r2SCAN meta-GGA gives Bi1 Co47 Ga16 (Fmm2, #42) a largest local moment of 2.19 μ_B, a spontaneous magnetization of 1.20 T, an absolute DOS spin polarization at E<sub>F</sub> of 44 % and a lowest energy among non-FM spin configurations, referenced to FM of 32 meV per magnetic atom.
r2SCAN meta-GGA gives O29 V12 (C2/m, #12) (remark: the magnetic order is undecided) a largest local moment of 0.31 μ_B, a spontaneous magnetization of 0.05 T, an absolute DOS spin polarization at E<sub>F</sub> of 93 % and a lowest energy among non-FM spin configurations, referenced to FM of 1 meV per magnetic atom.
r2SCAN meta-GGA predicts that Fe2 Zn1 (Cmcm, #63) has a largest local moment of 2.77 μ_B, a spontaneous magnetization of 1.64 T, an absolute DOS spin polarization at E<sub>F</sub> of 46 % and a lowest energy among non-FM spin configurations, referenced to FM of 39 meV per magnetic atom.
r2SCAN meta-GGA predicts that Cr1 Ge3 Pr1 (P6<sub>3</sub>/mmc, #194) (remark: 4f moments left out) has a largest local moment of 2.74 μ_B, a spontaneous magnetization of 0.00 T, an absolute DOS spin polarization at E<sub>F</sub> of 0.00 % and a lowest energy among non-FM spin configurations, referenced to FM of -59 meV per magnetic atom.
r2SCAN meta-GGA predicts that magnetoplumbite-type SrCo<sub>12</sub>O<sub>19</sub> has a largest local moment of 2.67 μ_B, a spontaneous magnetization of 0.00 T and a lowest energy among non-FM spin configurations, referenced to FM of -37 meV per magnetic atom.
r2SCAN meta-GGA gives Cr6CN2 (P-31m) a largest local moment of 1.93 μ_B, a spontaneous magnetization of 0.00 T, an absolute DOS spin polarization at E<sub>F</sub> of 0.00 % and a lowest energy among non-FM spin configurations, referenced to FM of -181 meV per magnetic atom.
r2SCAN meta-GGA gives Fe1 O36 Y17 Zr6 (P1, #1) a largest local moment of 3.28 μ_B, a spontaneous magnetization of 0.01 T and a lowest energy among non-FM spin configurations, referenced to FM of -2 meV per magnetic atom.
r2SCAN meta-GGA predicts that C1 Fe2 Nd1 Si1 (Cmcm, #63) (remark: 4f moments left out) has a largest local moment of 2.02 μ_B, a spontaneous magnetization of 0.00 T, an absolute DOS spin polarization at E<sub>F</sub> of 0.00 % and a lowest energy among non-FM spin configurations, referenced to FM of -84.5 meV per magnetic atom.